Simulation summary

compound; symmetry; theory; result; experimental value
tetragonal Sr2AlSbO6; I4/m; HSE06 hybrid DFT; "calculated minimum direct band gap 4.28 eV; crystal density 5.97 g/cm^3"; -
orthorhombic Ce4N4Te3; Amm2; r2SCAN meta-GGA; calculated minimum direct band gap 0.30 eV; -
Cs2NaSbCl6 double perovskite; Fm-3m; HSE06 hybrid DFT; calculated minimum direct band gap 4.07 eV; -
orthorhombic KSr2TaO5; Immm; HSE06 hybrid DFT; calculated minimum direct band gap 4.99 eV; -
triclinic CaP3; P-1; HSE06 hybrid DFT; calculated minimum direct band gap 0.28 eV; -
hexagonal GaGe2Br4F3; P-6m2; HSE06 hybrid DFT; calculated minimum direct band gap 0.61 eV; -
monoclinic Ba2LaNbO6; C2/m; HSE06 hybrid DFT; "calculated minimum direct band gap 4.72 eV; crystal density 6.23 g/cm^3"; -
LiH2PO4; Cc; HSE06 hybrid DFT; calculated minimum direct band gap 7.53 eV; -
rhombohedral Na3Li3Te2F2; R-3m; HSE06+D3; "calculated minimum direct band gap 3.92 eV; crystal density 3.91 g/cm^3; signed distance to the hull of all other phases (positive above) 75 meV/atom"; -
NaSCN; R3m; HSE06 hybrid DFT; "calculated minimum direct band gap 5.35 eV; crystal density 1.64 g/cm^3; signed distance to the hull of all other phases (positive above) 149 meV/atom"; NaSCN (Pnma): density = 1.73 g/cm³
monoclinic Ag2ZnSiS4; Pc; HSE06 hybrid DFT; calculated minimum direct band gap 3.07 eV; optical gap = 3.28 eV
Tl4GeS4; Cc; HSE06 hybrid DFT; "calculated minimum direct band gap 2.50 eV; calculated band gap including spin-orbit coupling 2.13 eV"; Tl4GeS4 (phase not stated): band gap = 2.1 eV